Calculated properties

Crystal; Symmetry; Method; Mass per unit volume [g/cm3]; Formation energy with respect to competing phases [meV atom⁻¹]; Cohesive energy [eV atom⁻¹]; Total DOS at the Fermi energy [per eV per atom]
CrRh₇; Fm-3m; DFT (r2SCAN); 11.73; -14; 5.29; 1.01